First-principles data

YTiSi2O7 in C2, neutral Si vacancy, 33-atom cell by hybrid DFT (HSE06) -> mean outward shift of the defect site's first shell of neighbours 0.314 Å, largest shift of a host atom 0.753 Å
Rh4TiZr3(110) surface in #123, film 8.8 angstroms in thickness by hybrid DFT (HSE06) -> density of states within about 0.2 eV of the Fermi level 0.515 states/eV per atom
SnZn2SiP4 in #5 by vdW-DF-cx (remark: doubtful: it includes the strain energy of another functional's geometry) -> energy of mixing from ZnSnP2 and ZnSiP2 in the I-42d structure 6.938 meV/atom
HfCoAl in P31m by r2SCAN+rVV10 -> density of states within about 0.4 eV of the Fermi level 0.654 states/eV per atom
AlGa4AsSb4 in #8, neutral antimony-on-gallium antisite defect (site 2 of 4), cell size N_atoms = 30 by hybrid DFT (HSE06) (remark: doubtful: the k-points may have missed a band edge, or a crossing of bands) -> calculated gap between filled and empty levels 0.402 eV
Cu2BaTe2(010) surface in #62, film 8.8 angstroms in thickness by BEEF-vdW -> calculated smallest direct gap 1.020 eV
tungsten hemicarbide (W2C) in #162, (11-20)-oriented surface, film 7.8 angstroms in thickness by r2SCAN+SOC -> density of states within about 0.2 eV of the Fermi level 0.608 states/eV per atom
Ga2Mg4Sr(100) surface in #65, film 4.5 angstroms in thickness by HISS -> calculated band gap 0.00 eV
Ni2KSe2 in #139 by hybrid DFT (HSE06) (remark: doubtful: it relaxed to a cell whose proportions differ from the given one's by over 8%) -> density of states within about 0.4 eV of the Fermi level 0.594 states/eV per atom
Hf3S4Te2 in C2/m, sheet, 1 layer by PET-MAD-S 1.6 (machine-learned potential) (remark: doubtful: it includes the strain energy of another functional's geometry) -> formation energy -1.53 eV/atom
A15 AuTi3, cadmium substituting for gold, substituted fraction x = 1/16 by vdW-DF2 -> density of states within about 0.4 eV of the Fermi level 1.302 states/eV per atom
CoCaTeO5 in #15 by hybrid DFT (HSE06) -> volume 13.2 Å³/atom
GaAlHgSe2 in #12 by PET-MAD-S 1.6 (machine-learned potential) -> volume 27.7 Å³/atom
MoCaBa2O6 in #12, neutral barium monovacancy, cell size N_atoms = 30 by r2SCAN50 (remark: doubtful: the run may have ended in a false, metastable or unconverged electronic or spin state) -> calculated widest gap near the Fermi level 1.893 eV, calculated gap between filled and empty levels 0.000 eV, largest spin moment on one atom 0.842 μB
dicesium manganese tetrachloride (Cs2MnCl4) in #12, copper substituting for manganese, substituted fraction x = 1/4 by optB88-vdW -> net spin moment of the cell 4 μB, largest spin moment on one atom 4.458 μB
TiPdCuIn in F-43m, (110) surface, 8.9 Å film by DFT (r2SCAN) -> mean distance to the nearest neighbour 2.641 Å, distance between the film's outermost nuclei 7.050 Å, shortest distance between two atoms 2.577 Å